Simulation summary

Q: What does HSE06@PBE give for Cs2NaI3 (P-3m1)?
A: The calculated direct band gap is 4.589 eV.